At the r2SCAN level, rhombohedral aluminum tantalum carbide AlTaC2 [R-3m] shows a lowest optical phonon frequency at Γ (imaginary shown as negative) of 110.0 1/cm, a ρph(300 K) in the ab plane of 25.97 μΩ-cm, a c-axis resistivity due to electron-phonon scattering at 300 K of 32.57 μΩ-cm, an electron-phonon coupling constant λ of 0.559 and an average distance an electron travels between collisions at 300 K of 7.721 nm.
According to PBEsol, A-type La2O3 (-0.5% uniaxial deformation along [11-20]) has a lowest optical phonon frequency at Γ (imaginary shown as negative) of 103.7 1/cm, a κl,avg (300 K) of 3.832 W/(m·K), a lattice thermal conductivity perpendicular to the c axis at 300 K of 3.886 W/(m·K), a lattice thermal conductivity in the c direction at 300 K of 3.724 W/(m·K) and an isotropic average of the lattice thermal conductivity tensor at 300 K in the absence of isotopic disorder of 3.833 W/(m·K).